First-principles data

m-HfO2 (-111) slab in vacuum (P21/c, 5 cation layers), 3 NH3 adsorbed on each surface per 44 Å² cell by LDA on r2SCAN+rVV10 geometries (remark: not checked against measurements) => γ_surf (mean of both faces, relative to the crystal and free NH3 at 0 K) -0.02 J/m^2, relative energy (references: bulk monoclinic P21/c and free NH3, 0 K) -5.2 meV per cation, ΔE_ads per NH3 vs. the bare slab (exothermic if negative) -1.283 eV
amorphous AlF3, reaction Al* + 3 F* + 3 SiBr4(g) → Al vacancy + AlBr3(g) + 3 SiFBr3(g) at a top Al atom (originally bonded to 5 F), 1.39 nm² cell by RPBE//r2SCAN+rVV10 (remark: r2SCAN+rVV10 missed its lab check on which materials etch; one site of one small amorphous model) => net reaction energy per atom removed 1.65 eV
amorphous Al2O3 with 7.2 OH/nm², reaction GaCl3 → GaCl2* + Cl*, 1.11 nm² periodic slab model by r2SCAN+rVV10 (remark: this method missed its lab check on barriers; a higher saddle may lie on the way; one patch of a glass that a learned potential made; other bonds change too; the slab has a lower form) => E_TS relative to the separated reactants -1.82 eV
gas-phase dissociation Si(NH2)(NMe2)2⁺ → Si(NMe2)2⁺ + NH2 by ωB97M-V//ωB97X-D3(BJ) (remark: not checked against measurements) => energy of dissociation at 0 K 5.06 eV